## NiAl(110) with 1.1 fluorine atoms per square nanometre on the terrace, etch step *Ni + *F → NiF(g) (the Ni is an adatom, and takes F from the terrace), A = 0.92 nm² per surface cell
r²SCAN+rVV10 results
Ni-F distance at the transition state (a bond that the reaction forms): 2.57 Å
lower bound on the transition state's imaginary frequency: 85 cm-1